Simulation summary

At the r2SCAN meta-GGA level, rhombohedral Sr₃AgSbO₆ (R-3c) (at 600 K) shows a lattice thermal conductivity within one 100 nm grain (a) of 1.1 W/(m K), a lattice thermal conductivity within one 100 nm grain (b) of 1.1 W/(m K) and a lattice thermal conductivity within one 100 nm grain (c) of 1.5 W/(m K).